Computed values

With optB88-vdW, we obtain for Pb11Bi in Pmm2, No. 25 (+0.8% strain applied along the [001] axis) an atomic volume of 33.7 Å^3/atom.

With SevenNet-l3i5+D3(BJ) (machine-learned potential), we obtain for Cu2In2Se3S in C2, No. 5 (-0.8% strain applied along the [010] axis) an atomic volume of 23.4 Å^3/atom.

Calculations on a free-standing 2D crystal of VTaAs2Br2 with GGA-PBE yield a net magnetic moment μ of 0.22 μB/atom.

With GGA-PBEsol, we obtain for Ga4P2SbAs in Cm, No. 8 (under biaxial strain of +1.2% in the (001) plane) a unit-cell parameter a of 15.03 Å, a unit-cell parameter b of 4.040 Å, a lattice parameter c of 6.890 Å, a mass density of 4.848 g cm⁻³, a mean nearest-neighbor separation of 2.419 Å and a shortest P–X distance (X in the first shell) of 2.343 Å.

Calculations on Ga2SeS in Pmn2_1, No. 31 with HSE06@PBE yield a calculated direct gap E_g,dir of 2.239 eV.

Calculations on α-NaFeO2-type KBiS2 with LDA yield a bulk modulus K of 49 GPa.

With LDA, we obtain for La2TiFeO6 in P4/mmm, No. 123 a formation energy of -3.27 eV per atom.

Calculations on tetragonal perovskite SrTaNO2 with r²SCAN yield a conduction-band effective mass of 0.48 m0.

With HSE, we obtain for Mg4SSeTe2 in P-42m, No. 111 a calculated energy gap of 2.63 eV.

Calculations on Ge3Si in P-4m2, No. 115 with GFN1-xTB (tight binding) yield an atomic volume of 23.7 Å^3/atom.

With PBEsol+D3, we obtain for GaAl2Sb3 in P3m1, No. 156 an atomic volume of 28.5 Å^3/atom.

Calculations on hcp Cu in P63/mmc (+3% biaxial strain in the (11-20) plane, other dimensions held) with WC yield a density of states within about 0.2 eV of the Fermi energy of 0.332 states/eV per atom and a mean Fermi speed of 9.638 10⁵ m/s.

With LDA, we obtain for HNiO2 in C2/m, No. 12 a density of states within about 0.4 eV of the Fermi energy of 0.416 states/eV per atom and a highest spin moment of any atom of 0.304 μ_B.

With optB88-vdW+U, we obtain for cubic Rb2MnF6 (under biaxial strain of -0.8% in the (111) plane) a net magnetic moment μ of 0.33 μB/atom.

Calculations on InBSb2 in R3m (at 1 GPa) with GGA-PBE yield an atomic volume of 26.4 Å^3/atom.

With GGA-PBE, we obtain for MgMnSe2 in Cm, No. 8 (under biaxial strain of +0.5% in the (001) plane) a maximum first-shell bond length around selenium of 2.611 Å and a relative change in the (001) interplanar spacing of -0.599 %.

Calculations on half-Heusler TaFeSb with PBE+U yield a conduction-band effective mass of 0.34 m0.

With GGA-PBE, we obtain for LuAl3O6 in R3, No. 146 (-1.6% strain applied along the [1-100] axis) an atomic volume of 9.8 Å^3/atom.

Calculations on Sc2Cd3Sb4 in P-43m, No. 215 (at a pressure of 1 GPa) with HSE yield a calculated energy gap of 1.13 eV.

With r²SCAN, we obtain for CaSrHf2O6 in Amm2 a conduction-band effective mass of 0.75 m0.

Calculations on ZrSnS4 in P-4m2, No. 115 with GGA-PBEsol yield an atomic volume of 21.3 Å^3/atom.

Calculations on Ge2N2O in Cmc21 (-0.5% uniaxial strain along [001]) with r²SCAN yield a maximum first-shell bond length around nitrogen of 1.833 Å and a mean strain normal to the load axis of 0.058 %.

Calculations on Cu2GaAlSe4 in I-4, No. 82 with GGA-PBE yield a formation energy of -0.55 eV per atom.

With LAK, we obtain for Ge2BiSbTe5 in P1, No. 1 (P1 ordering, 33% unlike pairs) (remark: doubtful: it includes the strain energy of another functional's geometry) an energy relative to the Cm ordering of 3.915 meV/atom.